DFT results

| Compound | Space group | Method | Remark | Energy of formation [eV/atom] |
|---|---|---|---|---|
| Co₆Ag₂FeNi | Amm2 | PET-OMat-S (machine-learned potential) | - | 0.15 |
| CuBeSe2 | I-42d | DFT (LDA) | doubtful: it includes the strain energy of another functional's geometry | -0.39 |
| Sr₂ZrO₂Se₂ | I4/mmm | DFT (PBEsol) | - | -2.60 |
| WFeRu₆ | P4/mmm | hybrid DFT (HSE06) | not the ground state; doubtful | 0.09 |
| Zr4C2AsO | R-3m | MS2 | doubtful: it includes the strain energy of another functional's geometry | -1.44 |
| Co₄PdFe | Pmm2 | hybrid DFT (HSE06) | doubtful: it includes the strain energy of another functional's geometry | -0.13 |
| Mn₃Co₃Pt₂Ni₂ | P4mm | hybrid DFT (HSE06) | doubtful: the cell isn't fully relaxed | -0.44 |
| Zr₂Mo₂C₃N | R-3m | SevenNet-l3i5 (machine-learned potential) | - | -0.42 |